First-principles data

Task: estimate the r²SCAN result for the 151Eu Mössbauer spectrum of EuRhF6 [Fm-3m].
Answer: isomeric shift of Eu referred to EuF3 -1.1 mm/s

Task: estimate the r²SCAN+rVV10 shifted to the HSE06 gap result for Na4BaSb2 [#166].
Answer: calculated absorption onset relative to the band gap 0.07 eV, direct absorption onset at α = 10 μm⁻¹ 2.11 eV, direct contribution to the absorption coefficient at 589 nm 9.3 per μm and limiting efficiency of a 0.5-micrometre-thick solar cell based on the direct absorption spectrum 30.0 %